Calculated properties

Q: What does r2SCAN give for HoPd2Ge in Pnma?
A: The energy of formation is -1.0 eV per atom.

Task: estimate the GW (G0W0 from r2SCAN) result for Sr2CoMoO6 in P-1.
Answer: calculated band gap 1.2 eV

Q: What does r2SCAN+rVV10 give for C3H15Cl3MnNO3P in P21?
A: The nearest neighbours (H–O) is 0.98 Å, the nearest neighbours (N–H) is 1.03 Å, the nearest neighbours (H–C) is 1.09 Å, the nearest neighbours (P–O) is 1.51 Å, the nearest neighbours (Mn–O) is 2.13 Å and the nearest neighbours (H–Cl) is 2.15 Å.

Q: What does HSE06 give for K3Ba2NpS6 in C2/m?
A: The calculated band gap is 1.8 eV.

Q: What does r2SCAN give for Ba2Pd4Si3 in Cmce?
A: The mean Bader charge (Ba) is 1.19 e, the mean Bader charge (Pd) is -0.64 e and the mean Bader charge (Si) is 0.07 e.

Task: estimate the r2SCAN result for YMgAgZn in F-43m.
Answer: elastic constant (C11) 97.2 GPa, elastic constant (C12) 55.0 GPa and elastic constant (C44) 39.0 GPa

Q: What does r2SCAN give for Sr4CaB3N6 in Im-3m?
A: The mean Bader charge (Sr) is 1.49 e, the mean Bader charge (Ca) is 1.46 e, the mean Bader charge (B) is 2.07 e and the mean Bader charge (N) is -2.27 e.

Q: What does r2SCAN+rVV10 give for BaSrOTe in Cmcm?
A: The electron density of states mass is 0.93 m_e, the effective density of conduction states at 300 K is 2.3e+19 per cm³, the distance to the next conduction band is 0.00 eV, the hole mass is 0.53 m_e, the hole density of states mass is 0.81 m_e and the effective density of valence states at 300 K is 1.8e+19 per cm³.